DFT results

Task: estimate the r²SCAN with HSE06 band edges result for a Sr-site vacancy in Sr3P14 (space group P2_1/c) (site 4e at 0.2 0.16 0.39, in the growth that favours it most) (remark: further charges may be stable).
Answer: formation energy with Fermi level in mid gap 1.66 eV

Task: estimate the r²SCAN with HSE06 band edges result for a F atom occupying an O lattice site in Ti(SeO3)2 (space group P2_1/c) (site 4e at 0.1 0.05 0.75, in the growth that favours it most).
Answer: formation energy with Fermi level in mid gap 0.13 eV